Simulation summary

Sr₂MnTaO₆ [P2₁/c], at 300 kelvin by r2SCAN+U => lattice thermal conductivity within one 100 nm grain (a) 2.9 W/(m K), lattice thermal conductivity within one 100 nm grain (b) 3.0 W/(m K), lattice thermal conductivity within one 100 nm grain (c) 2.7 W/(m K)